Crystal	Symmetry	Case	Theory	Remark	Result
pristine Ru(0001)	-	reaction Ru(tmm)(CO)3 → C7H5O3Ru* + H* (by C-H scission; Ru(tmm)(CO)3 = tricarbonyl(trimethylenemethane)ruthenium) at a full inhibitor layer of 1,3-dimethylimidazol-2-ylidene (bound by IMe → C5H7N2* + ½ H2; 3.8 per nm²), less one molecule per cell,, 1.57 nm² supercell	r2SCAN+rVV10	not checked against measurements; the top may be a constrained point on the way into the layer	E_TS − E(separated reactants) -0.04 eV; change in transition-state energy due to the inhibitor (inhibited − uninhibited, most favorable site on each) 3.59 eV
H-passivated Si(100)-2×1 (one H on every dimer atom) after an uptake of 2.5 HCl/nm²	-	recoil ejection of H from the surface, T = 0 K, cell area A = 1.18 nm², E_recoil = 4.171 eV, outward and ⊥ surface, H bound to 1 surface Si, height −0.32 Å relative to the topmost atom, single trajectory	r2SCAN molecular dynamics	-	magnetisation integrated within the H's atomic spheres at t = 1.96 fs 0.00 μ_B; magnetisation integrated within the H's atomic spheres at t = 4.27 fs 0.00 μ_B; magnetisation integrated within the H's atomic spheres at t = 7.42 fs 0.28 μ_B; magnetisation integrated within the H's atomic spheres at t = 11.76 fs 0.34 μ_B; magnetisation integrated within the H's atomic spheres at t = 19.39 fs 0.38 μ_B
Ir(cyclo[C(CHCH3)CHCHCHCH])(cod) adsorbed on Ir(111)	-	cod: 1,5-cyclooctadiene	rev-vdW-DF2	-	shortest iridium-iridium bond from adsorbate to surface 2.57 Å; nearest-neighbour C_ads–Ir_surf distance 2.09 Å; longest C-C bond length in the adsorbate 1.54 Å; longest Ir–C bond in the adsorbed species 2.23 Å
substrate-free ZrO2 film with a thickness of 2 cation layers, cut parallel to the (001) plane of the polar Pca21 crystal	-	polar axis: c, cell area: 27 Å², adsorbed H2O: 2 per face, H⁺ moved from positive to negative face: 1	HSE06 on r2SCAN+rVV10 geometries	not checked against measurements; sensitive to the arrangement of H	vacuum level (VL) offset of the +P face with respect to the −P face 0.39 eV
SiO2 on Si0.75Ge0.25(001) strained to Si	-	Ge atom (bonded to 3 Si at 2.43 to 2.65 Å and 1 Ge at 2.46 Å; 2.0 Å from the defect's centre; 5.8 Å into the Si0.75Ge0.25 from the interface) at a Si vacancy (charge -1; spin moment 1 μB; 4.8 Å into the Si0.75Ge0.25 from the interface) in a stack	r2SCAN ΔSCF on HSE06 geometries	atoms' shifts narrowly missed their lab check; one small model of the interface; the alloy is an ordered stand-in; the mean of any spin-split line; not converged with the cell's size	ΔE_B(Ge 2p) with respect to the mean E_B inside the Si0.75Ge0.25 without the defect -0.40 eV
low-density non-crystalline InGaZnO4 (mass density 5.24 g/cm³)	-	In atom (bonded to 5 O; 3.97 Å from the defect) at an O vacancy (charge +2; the missing O was bonded to 2 Ga and 1 Zn; nearest metals Zn at 2.3 Å, Ga at 2.5 Å, Ga at 2.7 Å, In at 3.3 Å and Ga at 3.8 Å)	DFT (r2SCAN)	such values missed their lab check, which had only other elements; a learned potential made the glass; includes a lasting rearrangement of the glass	¹¹⁵In NMR quadrupolar coupling parameter C_Q 159 MHz; η (EFG) 0.42
gaseous PO2Br⁻	-	doublet, anion of: bromodioxophosphorus	ωB97X-D3(BJ)	-	Hirshfeld charge on P 0.23 e; Hirshfeld partial charge on each oxygen atom -0.45 e; Hirshfeld charge on Br -0.34 e; Hirshfeld spin population on the P atom 0.49; Hirshfeld spin density on each oxygen atom 0.15; Hirshfeld spin population on the Br atom 0.21
an isolated pair of neutral Tc and Tl atoms	-	lowest electronic state found, classical scattering by the repulsive part of the potential, by centre-of-mass energy	scalar-relativistic ωB97M-V	not checked against measurements	momentum-transport cross section for collisions at 100 eV 5.61 Å²; momentum-transport cross section for collisions at 300 eV 3.60 Å²; momentum-transport cross section for collisions at 1000 eV 2.08 Å²; momentum-transport cross section for collisions at 3000 eV 1.17 Å²
pristine Mo(110)	-	bis(acetylacetonato)dioxomolybdenum adsorbed on a full inhibitor layer of acetylacetone (enol) (bound by Hacac → C5H7O2* + ½ H2; 3.3 per nm²), 10 Pa gas pressure, 1.54 nm² cell	transition-state theory on optB88-vdW//r2SCAN+rVV10	not checked against measurements; with estimated vibrations	log₁₀ of the equilibrium fractional surface coverage of the undissociated molecule at 250 °C, reactions excluded -5.0
the aqueous cleavage of the Si-O bond of Si(OH)F2-OSiH3 (a cluster model of SiO2) by water (helped by acetic acid)	-	3 further explicit waters, etchant at 1 mol/L, associative path	ωB97M-V/C-PCM//B3LYP-D4	this method missed its lab check; the change with temperature is unreliable	log10 of the Eyring rate constant per bond (s⁻¹) at 80 °C and 1 M etchant 4.1
alpha-Si3N4	P31c	interstitial Fe	DFT (r2SCAN)	a lower state may be missing	unpaired-electron count n_unp at a net charge of +2 4; unpaired-electron count n_unp at a net charge of +1 3; unpaired-electron count n_unp at a net charge of 0 2; unpaired-electron count n_unp at a net charge of -2 0.0; unpaired-electron count n_unp at a net charge of -3 1; unpaired-electron count n_unp at a net charge of -4 0.0
cubic gallium antimonide	F-43m, #216	substitutional Zn on the Ga sublattice at an anti-phase boundary on (110), net charge -1, measured from its energy on the bulk site	HSE06 on r2SCAN geometries (VASP)	not checked against measurements	site energy at 1.0 Å from the fault center with 1 Ga and 3 Sb neighbors 0.229 eV; site energy at 3.3 Å from the fault center with 4 Sb neighbors -0.023 eV